| Crystal | Space group | Method | Result |
|---|---|---|---|
| rhombohedral TiNb3O6 | R-3, rhombohedral | PBE | bulk modulus 149 GPa |
| orthorhombic FeV2Se4 | Cmmm, orthorhombic | r2SCAN | largest atomic moment 3.48 μB; magnetisation 0.00 T; size of the spin polarisation at Fermi level 0.0 % |
| PuRu2Si2 | I4/mmm | PBE | magnetic moment 1.0 μB per atom |
| trigonal LaGdO3 (lanthanum gadolinium oxide) | P3m1, trigonal | r2SCAN | lead of parallel spins over the best other order -1 meV per magnetic atom |
| tetragonal Li2(OH)Cl (dilithium hydroxide chloride) | P4mm, tetragonal | r2SCAN+rVV10 | magnetic moment 0.0 μB per atom |
| orthorhombic LiNi4Ga | Amm2, orthorhombic | PBE | density 7.59 g/cm³; energy above competing phases 44 meV/atom; cohesive energy 4.05 eV/atom; states at Fermi level 0.94 per eV per atom |
| AcCuO2 | R-3m | r2SCAN+rVV10 | shear modulus 23 GPa; Young's modulus 64 GPa |
| YGeB | I41md | r2SCAN | bulk modulus 119 GPa |
| BiCoO3 | Pcca | r2SCAN | density 7.60 g/cm³; cohesive energy 4.30 eV/atom |
| NiAs-type magnesium monosulfide | P63/mmc, hexagonal | r2SCAN | magnetic moment 0.0 μB per atom |
| orthorhombic MnFeO3 | Pnma, orthorhombic | r2SCAN | magnetic moment 0.0 μB per atom |
| Nb3Si2 | P4/mbm | r2SCAN | shear modulus 122 GPa; Young's modulus 305 GPa |